Computed values

| compound | space group | functional | remark | result |
|---|---|---|---|---|
| Mn5HgSe3Te3 | P3m1, no. 156 | HSE06 | doubtful | theoretical band gap 0.67 eV |
| Zr-Co-Au compound Zr2Co2Au | Immm, no. 71 | PBEsol | - | net magnetization 0.00 μB/atom |
| CaNaAuGeS4 | C2, no. 5 | PBEsol | - | volume 22.9 Å³/atom |
| sodium gold telluride NaAuTe2 | C2/m, no. 12 | PBEsol | - | theoretical band gap 0.00 eV |
| titanium tungsten arsenide TiWAs | P-62m, no. 189 | PBEsol | - | mean density of states in a window of roughly ±0.2 eV centred on EF 0.382 states/eV per atom |
| CoN | P63mc | LDA | doubtful: it includes the strain energy of another functional's geometry | total energy per atom referenced to the zinc-blende (B3) structure 62.81 meV per atom |
| Al-Nb-Mo compound AlNb2Mo | P4/mmm, no. 123 | PET-OMat-S (machine-learned potential) | without LO-TO splitting | top zone-centre optical mode 290 cm⁻¹ |
| MgIr2Sn2 | P4/nmm | AM05 | - | formation enthalpy -0.09 eV per atom |